First-principles data

With rev-vdW-DF2//r²SCAN+rVV10, we obtain for the reaction Si-H* + Al(OiPr)3 → Si-Al(OiPr)2* + iPrOH (ligand exchange on a hydrogen-ended surface) on Si(100)-(2×1):H (one H per dimer atom) (lateral cell size 1.18 nm²) (remark: not checked against measurements; crowded by its periodic images) a ΔE‡ relative to the adsorbed reactants of 0.81 eV, a relative energy of the TS (separated reactants = 0) of 0.04 eV and a back-reaction barrier from the surface-bound products of 0.77 eV.